compound, symmetry, case, method, remark, work function [eV]
Mo4TaTi(010) slab, Cmmm, 9.5 Å slab, r2SCAN+SOC, -, 3.88
ZnRh3Cr2(110) slab, P4/mmm, 4.2 Å slab, DFT (PBEsol), -, 4.71
AlHf8(001) slab, I4/mmm, 8.5 Å slab, optB88-vdW, -, 3.44
HfZrS2Te2, C2/m, "sheet, 3 layers", r2SCAN+D3(BJ), -, 5.08
IrFeLaSi2(100) slab, I-4m2, 8.1 Å slab, DFT (PBEsol), -, 4.09
ScY2Mg(110) slab, P4/mmm, 9.9 Å slab, r2SCAN meta-GGA, -, 3.06
Ti4Co, I4/m, "(100) surface, 3.5 Å film", HSE06 hybrid DFT, -, 3.62
RuB, Immm, "(100) surface, 8.7 Å film", r2SCAN+SOC, -, 4.78
TaW2Mo, -, "(010) film, about 11 Å thick (on the ordered crystal's own axes), with Ti for the outermost Mo", DFT-LDA, -, 4.91
ZnPt2ScSr(100) slab, I-4m2, 4.2 Å slab, DFT (PBEsol), -, 3.33
SnPd7P2(110) slab, Fmmm, 4.0 Å slab, r2SCAN meta-GGA, -, 4.66
Y4CN(110) slab, Imma, 5.0 Å slab, r2SCAN+rVV10+SOC, -, 2.71
pyrite PdN2, Pa-3, "(110) surface, 5.1 Å film", HSE06 hybrid DFT, doubtful, 4.90
InFeTi2(110) slab, P4/mmm, 8.2 Å slab, DFT-LDA, -, 4.57
TiMnS4, P2/m, "sheet, 2 layers", BEEF-vdW, -, 6.06
Ru3Ir2Ni, P3m1, "(11-20) surface, 6.7 Å film", r2SCAN+rVV10, -, 4.71
NiRuMo2, -, "film, in (100) orientation,, ~8 Å thick ({110} of the parent tetragonal lattice), outermost Ni replaced by Ag", HSE06 hybrid DFT, -, 4.39
In2Nb5(100) slab, C2/m, 9.9 Å slab, DFT (PBEsol), -, 3.79
K2N2F, C2/m, "(010) surface, 3.8 Å film", r2SCAN meta-GGA, -, 1.19
NiCu5Al4, Cm, "(010) surface, 6.1 Å film", WC, -, 4.49
IrRuSrSi2(100) slab, I-4m2, 12.5 Å slab, HSEsol, -, 3.99
SrAgGe3, I4mm, "(100) surface, 4.5 Å film", PBEsol+D3(BJ), -, 4.16
In2Sc3Mg(110) slab, P4/mmm, 7.5 Å slab, r2SCAN meta-GGA, -, 4.02
AlNi2Nb(110) slab, P4/mmm, 17.6 Å slab, DFT (PBEsol), -, 4.46